First-principles data

Crystal, Space group, Case, Theory, Remark, Longitudinal acoustic velocity (polycrystalline average) [km/s], Transverse wave speed cT in a polycrystalline solid [km/s], Elastic Debye temperature θD [K]
Ni₆FeSb, Cmmm, -, DFT-PBEsol, -, 5.692, 2.862, 423.2
ZrVCu, Imma, -, DFT-PBEsol, -, 5.431, 2.709, 363.9
Co₃Ag₂Ni, C2/m, -, DFT-PBEsol, -, 5.198, 2.632, 377.6
K₂InBiIBr₅, P1, -, DFT-PBEsol, -, 2.317, 1.073, 106.2
Ca₃PbGa₄O₁₀, P1, -, DFT-PBEsol, -, 6.096, 3.189, 458.7
TiAlNb₂O₈, C222, -, DFT-PBEsol, doubtful: it relaxed to a cell whose proportions differ from the given one's by over 8%, 7.398, 3.317, 489.6
ordered Ga₀.₂Al₀.₈As, I-4, -, DFT-PBEsol, -, 5.581, 3.160, 368.9
Ti₃NbAl₄, Pm, -, hybrid DFT (HSE06), -, 7.369, 4.246, 556.0
RuTe2, Pa-3, at 3 GPa, PET-OMAD-S (machine-learned potential), -, 5.008, 2.866, 342.2
CuAg₂O, C2/m, -, DFT-PBEsol, -, 4.337, 1.927, 273.0
Sr₂RuAlO₆, Fm-3m, -, MACE-MPA-0 (machine-learned potential), not the ground state, 6.884, 3.820, 556.6
YPdAg₄, F-43m, -, MACE-MPA-0 (machine-learned potential), -, 3.605, 1.389, 174.2
ordered YCoSi₀.₅Ge₀.₅, Imma, -, DFT-PBEsol, -, 5.343, 3.042, 390.2
ordered Zn₀.₂₅Cd₀.₅Hg₀.₂₅S₀.₇₅Se₀.₂₅, Pm, -, DFT-PBEsol, -, 3.894, 1.832, 212.3
InAl₂AsPSb, C2, -, PET-MAD-S 1.6 (machine-learned potential), -, 4.908, 2.706, 304.1
L21 Rh₂CuSn, -, -, PET-OMAD-S (machine-learned potential), -, 4.897, 2.349, 323.7